Computed values

Task: estimate the r2SCAN+rVV10 shifted to the HSE06 gap result for monoclinic Rb₂SrThSe₄ (P2/m, #10).
Answer: onset of direct absorption at 1 per μm 3.43 eV, theoretical onset above band gap 0.68 eV, onset of direct absorption at 10 per μm 3.67 eV, direct absorption at 589 nm 0.00 per μm and efficiency of an ideal solar cell 0.5 μm thick by direct absorption 2.3 %

Task: estimate the r2SCAN+rVV10 shifted to the HSE06 gap result for C14H18Br2N2 (P1).
Answer: onset of direct absorption at 1 per μm 3.29 eV, theoretical onset above band gap 0.05 eV, onset of direct absorption at 10 per μm 3.54 eV, direct absorption at 589 nm 0.00 per μm and efficiency of an ideal solar cell 0.5 μm thick by direct absorption 2.2 %

Task: estimate the r2SCAN+rVV10 shifted to the HSE06 gap result for monoclinic CaMg₂I₆ (C2/m, #12).
Answer: onset of direct absorption at 1 per μm 4.59 eV, theoretical onset above band gap 0.11 eV, onset of direct absorption at 10 per μm 5.13 eV, direct absorption at 589 nm 0.00 per μm and efficiency of an ideal solar cell 0.5 μm thick by direct absorption 0.0 %

Task: estimate the r2SCAN+rVV10 shifted to the HSE06 gap result for C13H13BrN2O5 (P21).
Answer: onset of direct absorption at 1 per μm 3.39 eV, theoretical onset above band gap 0.03 eV, onset of direct absorption at 10 per μm 4.82 eV, direct absorption at 589 nm 0.00 per μm and efficiency of an ideal solar cell 0.5 μm thick by direct absorption 0.6 %

Q: What does r2SCAN+rVV10 shifted to the HSE06 gap give for monoclinic C₁₄H₁₅NO (Pc, #7)?
A: The onset of direct absorption at 1 per μm is 4.40 eV, the theoretical onset above band gap is 0.01 eV, the onset of direct absorption at 10 per μm is 4.76 eV, the direct absorption at 589 nm is 0.00 per μm and the efficiency of an ideal solar cell 0.5 μm thick by direct absorption is 0.0 %.

Q: What does r2SCAN shifted to the HSE06 gap give for Sr2Ti4O9F2 (C2/m)?
A: The onset of direct absorption at 1 per μm is 4.47 eV, the theoretical onset above band gap is 0.23 eV, the onset of direct absorption at 10 per μm is 4.99 eV, the direct absorption at 589 nm is 0.00 per μm and the efficiency of an ideal solar cell 0.5 μm thick by direct absorption is 0.0 %.

Q: What does r2SCAN+U+rVV10 shifted to the HSE06 gap give for trigonal KSrCrBr₆ (P3̄1c, #163)?
A: The onset of direct absorption at 1 per μm is 3.33 eV, the theoretical onset above band gap is 0.07 eV, the onset of direct absorption at 10 per μm is 3.72 eV, the direct absorption at 589 nm is 0.00 per μm and the efficiency of an ideal solar cell 0.5 μm thick by direct absorption is 2.1 %.

Q: What does r2SCAN+U+rVV10 shifted to the HSE06 gap give for orthorhombic Na₂NiBr₄ (Cmmm, #65)?
A: The onset of direct absorption at 1 per μm is 3.87 eV, the theoretical onset above band gap is 0.17 eV, the onset of direct absorption at 10 per μm is 4.12 eV, the direct absorption at 589 nm is 0.00 per μm and the efficiency of an ideal solar cell 0.5 μm thick by direct absorption is 0.1 %.

Q: What does r2SCAN+rVV10 shifted to the HSE06 gap give for monoclinic AgSbCl₄ (C2/c, #15)?
A: The onset of direct absorption at 1 per μm is 3.65 eV, the theoretical onset above band gap is 0.22 eV, the onset of direct absorption at 10 per μm is 3.87 eV, the direct absorption at 589 nm is 0.00 per μm and the efficiency of an ideal solar cell 0.5 μm thick by direct absorption is 0.7 %.

Task: estimate the r2SCAN shifted to the HSE06 gap result for monoclinic KTa(AsO₄)₂ (C2/m, #12).
Answer: onset of direct absorption at 1 per μm 4.91 eV, theoretical onset above band gap 0.29 eV, onset of direct absorption at 10 per μm 5.70 eV, direct absorption at 589 nm 0.00 per μm and efficiency of an ideal solar cell 0.5 μm thick by direct absorption 0.0 %

Q: What does r2SCAN shifted to the HSE06 gap give for monoclinic Rb₂PuF₇ (C2/c, #15)?
A: The onset of direct absorption at 1 per μm is 3.31 eV, the theoretical onset above band gap is 0.07 eV, the onset of direct absorption at 10 per μm is 4.20 eV, the direct absorption at 589 nm is 0.00 per μm and the efficiency of an ideal solar cell 0.5 μm thick by direct absorption is 1.9 %.

Q: What does r2SCAN+rVV10 shifted to the HSE06 gap give for monoclinic C₆H₆NO₆PZn (P2₁/m, #11)?
A: The onset of direct absorption at 1 per μm is 4.21 eV, the theoretical onset above band gap is 0.16 eV, the onset of direct absorption at 10 per μm is 4.82 eV, the direct absorption at 589 nm is 0.00 per μm and the efficiency of an ideal solar cell 0.5 μm thick by direct absorption is 0.0 %.

Q: What does r2SCAN shifted to the HSE06 gap give for CaBi2TcO6 (P21/c)?
A: The onset of direct absorption at 1 per μm is 2.95 eV, the theoretical onset above band gap is 0.20 eV, the onset of direct absorption at 10 per μm is 3.21 eV, the direct absorption at 589 nm is 0.00 per μm and the efficiency of an ideal solar cell 0.5 μm thick by direct absorption is 4.9 %.

Q: What does r2SCAN shifted to the HSE06 gap give for orthorhombic W₂O₃(PO₄)₂ (Pnnm, #58)?
A: The onset of direct absorption at 1 per μm is 3.92 eV, the theoretical onset above band gap is 0.05 eV, the onset of direct absorption at 10 per μm is 4.48 eV, the direct absorption at 589 nm is 0.00 per μm and the efficiency of an ideal solar cell 0.5 μm thick by direct absorption is 0.1 %.

Task: estimate the r2SCAN+U shifted to the HSE06 gap result for monoclinic MgFeSnF₆ (C2, #5).
Answer: onset of direct absorption at 1 per μm 5.03 eV, theoretical onset above band gap 1.29 eV, onset of direct absorption at 10 per μm 5.20 eV, direct absorption at 589 nm 0.00 per μm and efficiency of an ideal solar cell 0.5 μm thick by direct absorption 0.0 %

Task: estimate the r2SCAN+U+rVV10 shifted to the HSE06 gap result for monoclinic KCoBr₂F (P2₁/m, #11).
Answer: onset of direct absorption at 1 per μm 4.26 eV, theoretical onset above band gap 0.21 eV, onset of direct absorption at 10 per μm 4.85 eV, direct absorption at 589 nm 0.00 per μm and efficiency of an ideal solar cell 0.5 μm thick by direct absorption 0.0 %

Task: estimate the r2SCAN+U shifted to the HSE06 gap result for orthorhombic perovskite sodium iron trifluoride.
Answer: onset of direct absorption at 1 per μm 6.18 eV, theoretical onset above band gap 2.51 eV, onset of direct absorption at 10 per μm 6.33 eV, direct absorption at 589 nm 0.00 per μm and efficiency of an ideal solar cell 0.5 μm thick by direct absorption 0.0 %

Task: estimate the r2SCAN+rVV10 shifted to the HSE06 gap result for (H3O)Sc(H5O2)F5·2H2O (Pc).
Answer: onset of direct absorption at 1 per μm 8.75 eV, theoretical onset above band gap 0.46 eV, onset of direct absorption at 10 per μm 9.43 eV, direct absorption at 589 nm 0.00 per μm and efficiency of an ideal solar cell 0.5 μm thick by direct absorption 0.0 %

Q: What does r2SCAN+rVV10 shifted to the HSE06 gap give for rhombohedral K₄La₃PrS₈ (R3̄m, #166) (remark: 4f levels left out)?
A: The onset of direct absorption at 1 per μm is 3.65 eV, the theoretical onset above band gap is 0.27 eV, the onset of direct absorption at 10 per μm is 3.78 eV, the direct absorption at 589 nm is 0.00 per μm and the efficiency of an ideal solar cell 0.5 μm thick by direct absorption is 0.8 %.

Q: What does r2SCAN+U+rVV10 shifted to the HSE06 gap give for K2VCl4F (P4/mmm)?
A: The onset of direct absorption at 1 per μm is 4.30 eV, the theoretical onset above band gap is 1.10 eV, the onset of direct absorption at 10 per μm is 4.65 eV, the direct absorption at 589 nm is 0.00 per μm and the efficiency of an ideal solar cell 0.5 μm thick by direct absorption is 0.0 %.

Q: What does r2SCAN shifted to the HSE06 gap give for orthorhombic La₄Ga₆O₁₅ (Ima2, #46)?
A: The onset of direct absorption at 1 per μm is 5.07 eV, the theoretical onset above band gap is 0.35 eV, the onset of direct absorption at 10 per μm is 6.04 eV, the direct absorption at 589 nm is 0.00 per μm and the efficiency of an ideal solar cell 0.5 μm thick by direct absorption is 0.0 %.

Task: estimate the r2SCAN+rVV10 shifted to the HSE06 gap result for C8H10N2O4 (P-1).
Answer: onset of direct absorption at 1 per μm 4.58 eV, theoretical onset above band gap 0.21 eV, onset of direct absorption at 10 per μm 4.88 eV, direct absorption at 589 nm 0.00 per μm and efficiency of an ideal solar cell 0.5 μm thick by direct absorption 0.0 %

Q: What does r2SCAN+U+rVV10 shifted to the HSE06 gap give for Tl2ZnMnBr6 (I4)?
A: The onset of direct absorption at 1 per μm is 3.84 eV, the theoretical onset above band gap is 0.51 eV, the onset of direct absorption at 10 per μm is 4.19 eV, the direct absorption at 589 nm is 0.00 per μm and the efficiency of an ideal solar cell 0.5 μm thick by direct absorption is 0.3 %.

Task: estimate the r2SCAN shifted to the HSE06 gap result for wurtzite BeTe (P63mc).
Answer: onset of direct absorption at 1 per μm 4.14 eV, theoretical onset above band gap 1.22 eV, onset of direct absorption at 10 per μm 4.44 eV, direct absorption at 589 nm 0.00 per μm and efficiency of an ideal solar cell 0.5 μm thick by direct absorption 0.0 %